{"formula": "Ce2Fe12P7", "sg": "P-6", "xc": "DFT-r2SCAN", "bulk modulus [GPa]": 143}
{"formula": "Hf₂AlN MAX phase", "sg": "P6₃/mmc", "case": "compare: mixture", "xc": "PBEsol against the same mixture relaxed again", "energy in PBEsol above the mixture of its competing phases [meV per atom]": 4}
{"formula": "La₄Ni₃Ir", "sg": "Pmm2", "xc": "DFT-r2SCAN", "net moment [μB/atom]": 0.00}
{"formula": "1T-MoS₂", "sg": "P-3m1", "xc": "r²SCAN+rVV10", "theoretical band gap [eV]": 0.00}